Calculated properties

| crystal | space group | case | method | remark | result |
|---|---|---|---|---|---|
| LaBr2 | - | two-dimensional crystal | DFT-PBEsol | - | computed energy gap between occupied and unoccupied states 0.000 eV |
| NaZr2AsTe2 | R-3m | - | HISS+SOC | - | computed bandgap 0.0 eV |
| BaMgBiH | P4/nmm | (100)-oriented surface, 4.7 Å slab | r2SCAN+D3(BJ) | - | E_vac − E_VBM 3.2 eV |
| Mg3N2 | P6_3/mmc | C-for-N substitution (5-fold site), 1/28 substitution | DFT-r2SCAN | - | length of lattice vector a 3.463 Å; c 12.13 Å; average of the 5 shortest interatomic distances from the doping site 2.092 Å; relative change in mean atomic volume 0.709 % |
| Ti3Ni5 | P4/mmm | (110)-oriented surface, 6.5 Å slab | DFT-HSE06 | doubtful: it includes the strain energy of another functional's geometry | γ_surf 2.0 J m-2 |
| MgC2 | P42/mnm | (110) surface, 5.5 Å film | DFT-HSE06 | - | computed minimum direct band gap 4.481 eV |
| Ti5Cr3N8 | P4mm | - | MACE-MPA-0 (machine-learned potential) | - | Hill-averaged shear modulus GH 112.6 GPa; polycrystalline Young's modulus (Hill) 287.3 GPa; C11 399.1 GPa; C12 203.4 GPa; C13 87.27 GPa; C33 383.6 GPa |
| Ba2HfOS3 | Immm | (010)-oriented surface, 5.0 Å slab | MACE-MPA-0 (machine-learned potential) | - | γ_surf 0.5 J m-2 |